Computed values

Within transition-state theory on PBE0-D3(BJ), the gas-phase reaction Zn(NMe2)2 + H2S → Zn(NMe2)(SH) + HNMe2 (remark: not checked against measurements; the reactants first form a complex; the barrier from the reactants' complex may be much higher) is found to have a common logarithm of the pseudo-unimolecular rate constant in s⁻¹ at 200 °C with the co-reactant at 100 Pa of 5.2, a common logarithm of the pseudo-unimolecular rate constant in s⁻¹ at 300 °C with the co-reactant at 100 Pa of 4.8 and a common logarithm of the pseudo-unimolecular rate constant in s⁻¹ at 400 °C with the co-reactant at 100 Pa of 4.5.